Calculations on Br3 Cs2 Tl1 [Immm] with LDA yield a volume of 39.8 A^3/atom.

Calculations on Ba1 Ca1 Nb1 O6 Ta1 [F-43m] with SOGGA yield a volume of 13.0 A^3/atom.

With PBEsol, we obtain for Sc5Ga3N8 [C222] a volume of 10.6 A^3/atom.

With mTASK, we obtain for B2 Ga1 In4 P7 [Imm2] an onset of the high-absorption region (α ≥ 10/μm) of 2.941 eV, a reflectance (589 nm) of 28.13 %, a refractive index n (λ = 589 nm) of 3.256, a k (589 nm) of 0.088, a refractive index n (λ = 193 nm) of 2.263 and a k (193 nm) of 2.788.

With SCAN+rVV10, we obtain for Mo2 S7 Ta2 Te1 [P3m1] a density of states within about 0.4 eV of the Fermi energy of 0.353 states/eV per atom.

Calculations on Pt5 V3 [P4/mmm] with PBEsol yield a ΔHf of -0.56 eV/atom.

Calculations on Ca1 Sn2 Te3 [Immm] with LDA yield a bulk modulus of 49 GPa.

Calculations on SnSSe [Ima2] with optB88-vdW yield a ΔHf of -0.31 eV/atom.

With LDA, we obtain for Al2 Co1 Pd6 [Fmmm] (remark: not the ground state) a total magnetic moment per atom of 0.23 μB/atom.

With PBEsol, we obtain for Fe7Co [Fm-3m] (remark: doubtful) a density of states within about 0.2 eV of the Fermi energy of 1.482 states/eV per atom, a spin polarization near the Fermi level of -5.79 % and a highest spin magnetic moment among all atomic sites of 1.584 μ_B.

With PBEsol, we obtain for Ir1 Se2 Zr6 [P-62m] a volume of 19.4 A^3/atom.

With BLYP, we obtain for Ir4 Li3 Mg1 Zn4 [Cm] (remark: doubtful: it includes the strain energy of another functional's geometry) a ΔHf of -0.34 eV/atom.

With HSE06+D3(BJ), we obtain for S5 Ta1 Te1 Zr2 [Cm] (-1% (001) biaxial strain) (remark: doubtful) a density of states within about 0.2 eV of the Fermi energy of 0.321 states/eV per atom.

With LDA, we obtain for Ag1 Cr1 F2 Te1 [P4/mmm] (magnetic moments in a 120° spiral) a density of states within about 0.4 eV of the Fermi energy of 0.394 states/eV per atom and a highest spin magnetic moment among all atomic sites of 2.643 μ_B.

With BEEF-vdW, we obtain for MgTi2O4 spinel [Fd-3m] (uniaxial [111] strain of +2.4%) a density of states within about 0.4 eV of the Fermi energy of 0.640 states/eV per atom.

With r²SCAN, we obtain for Al1 Ir4 Ti5 [P4/mmm] a volume of 15.2 A^3/atom.

Calculations on C10H10F6IN2P [C2/m] ((100) biaxial strain, ε∥ = -1.5%, ε⊥ = 0) with LDA yield a hole effective mass (harmonic mean over directions) of 1.587 m_e.

Calculations on Al5 Ni1 Ti4 [P4/mmm] with PBEsol (remark: without LO-TO splitting) yield a maximum zone-center phonon frequency (no LO-TO splitting) of 329 cm⁻¹.

With PET-MAD-S 1.6 (machine-learned potential), we obtain for Ga2 V1 Zn1 [I-4m2] (uniaxial [001] strain of +1.2%) a volume of 14.2 A^3/atom.

With PBEsol, we obtain for BaTi2O5 [C2/m] (at 8 GPa) an average electron effective mass of 0.81 m_e.

Calculations on Cr1 Pt9 Ti2 [P4/mmm] (-2% (110) biaxial strain) with MACE-MPA-0 (machine-learned potential) yield a volume of 15.0 A^3/atom.

With TASK, we obtain for C4H8N3O4As [P1] (lattice parameters set to C4H8N3O4P values) (remark: doubtful) an average electron effective mass of 6.59 m_e.

With optPBE-vdW, we obtain for Cd1 Pb4 Se5 [I4/mmm] a volume of 29.4 A^3/atom.

Calculations on Br6 Mg1 Ti1 [R-3] with HISS yield a volume of 27.1 A^3/atom.